First-principles data

* clean Si(100)-p(2×2) with buckled dimers, surface Si atom (bonded to 3 Si, and to Cl of the adsorbate; 0.3 Å below the adsorbate-free surface's top heavy atom; one of 2 alike) beside intact adsorbed SOCl2, coverage 0.85 × 10¹⁴ cm⁻²: r2SCAN+rVV10 (remark: at best metastable, as a reacted form is lower; a bond of the surface opens) Si-Si bond length (min) 2.36 Å, largest bonded Si–Si distance 2.39 Å, r(Si_surf–Cl_ads) 2.18 Å